Simulation summary

| formula | symmetry | system | functional | remark | result |
|---|---|---|---|---|---|
| MgZn5O6 | P31m | -2.25% biaxial strain in the (0001) plane, other dimensions held | HSE06@PBE | - | calculated lowest direct bandgap 2.955 eV |
| Pd<sub>3</sub>Cu<sub>3</sub>Sb<sub>2</sub> (palladium copper antimonide) | Pmm2, No. 25 | - | PBE | doubtful: it includes the strain energy of another functional's geometry | formation energy from the elements -0.16 eV per atom |
| NaInTe<sub>2</sub> (sodium indium telluride) | I4/mcm, No. 140 | - | PET-MAD-S 1.6 (machine-learned potential) | - | formation energy from the elements -0.76 eV per atom |
| Cu-Ga compound Cu<sub>3</sub>Ga | Pm-3m, No. 221 | on the lattice of Ni3Ga | r2SCAN | - | lowest ω<sub>opt</sub>(Γ) (< 0 if imaginary) 191.8 cm-1 |